Q: What does HISS give for a (101) film of NiCuIn4 (about 7 Å thick ({111} on the underlying cubic axes), with Au for the outermost In)?
A: The mean density of states in a window of roughly ±0.2 eV centred on E_F is 0.321 states/eV per atom.

Q: What does HSE06 give for the (001) surface plane of Cu2AuPd2 (#12) (12.9 Å thick) (remark: doubtful)?
A: The mean density of states in a window of roughly ±0.2 eV centred on E_F is 0.198 states/eV per atom.

Task: estimate the GAM result for the (10-10) surface plane of In3AuYb3Ge2 (#189) (18.9 Å thick).
Answer: mean density of states in a window of roughly ±0.2 eV centred on E_F 0.361 states/eV per atom

Task: estimate the HSE06 result for Pd4PtNb (#65).
Answer: mean density of states in a window of roughly ±0.2 eV centred on E_F 0.466 states/eV per atom

Q: What does PBEsol give for Sn2IrRhBa (#119)?
A: The mean density of states in a window of roughly ±0.2 eV centred on E_F is 0.419 states/eV per atom, the Hill shear modulus is 39.96 GPa, the E_Hill is 102.3 GPa, the stiffness matrix element C11 is 136.2 GPa, the stiffness matrix element C12 is 61.68 GPa and the stiffness matrix element C13 is 56.20 GPa.

Task: estimate the LDA result for a sheet of HfTiSe3Te (Pm) (2 layers).
Answer: mean density of states in a window of roughly ±0.2 eV centred on E_F 0.255 states/eV per atom

Task: estimate the HISS result for the (100) surface plane of PtTe5 (#10) (5.1 Å thick).
Answer: mean density of states in a window of roughly ±0.2 eV centred on E_F 0.453 states/eV per atom

Task: estimate the r2SCAN result for the (001) surface of MnGaGe (I4/mmm) (5.7 Å film).
Answer: mean density of states in a window of roughly ±0.2 eV centred on E_F 0.385 states/eV per atom, DOS spin polarization near E_F 38.19 % and maximum local spin moment 3.689 μB